DFT results

At the r2SCAN meta-GGA level, Mg5Ag [Amm2] shows a density ρ of 3.05 g/cm³, an E_compound − E_competing phases of 41 meV per atom, a cohesive energy of 1.95 eV/atom and a total DOS at the Fermi energy of 0.27 per eV per atom.
At the r2SCAN+rVV10 level, Zr2NCl2 [R-3m] shows an enthalpy of formation of -2.04 eV/atom.
According to HSE06 hybrid DFT, RbAgZn2Se3 [P42/mmc] has a calculated E_g (direct) of 0.90 eV.
At the r2SCAN meta-GGA level, Cu1 Li1 Sn2 Y2 [No. 156] shows an atomic volume of 22.3 Å³/atom.